With r²SCAN, we obtain for ZnGa$_2$Se$_2$S$_2$ in P1 a bulk elastic modulus of 48 GPa.
With r²SCAN, we obtain for intermetallic CaPd$_4$Bi$_2$ in P4$_2$/mnm a bulk elastic modulus of 95 GPa.